Calculations on rhombohedral KAsF6 (#148) with DFT-PBEsol yield a calculated bandgap of 5.29 eV.
Calculations on tetragonal GaAl2P2As (#119) with GFN1-xTB (tight binding) yield a G_H of 34.75 GPa, an isotropic Young's modulus in the Voigt–Reuss–Hill (VRH) scheme of 89.10 GPa, a C11 of 122.0 GPa, a C12 of 29.92 GPa, a C13 of 52.77 GPa and a C33 of 98.78 GPa.
Calculations on orthorhombic Sn2OFBr (#67) ([010], [001] shear strain component = +1.8%) with mBEEF yield a calculated lowest direct bandgap of 2.415 eV.
With DFT-PBEsol, we obtain for Mg5Se2Te3 (I-4m2) an average volume per atom of 30.3 Å^3/atom.